formula	case	method	remark	q(EF = E_VBM), InP [e]	stable charge state for the Fermi level at the InP conduction band minimum [e]
substitutional P on an In site near the Al2O3/InP(001) interface with In-terminated InP	8.6 Å into the InP from interface 2, the lower cation-terminated (001) face of InP against Al2O3, at a site bonded to 4 P	DFT-r2SCAN	one site in one model; shallow levels aren't counted; a stable charge may be missing	2	0.00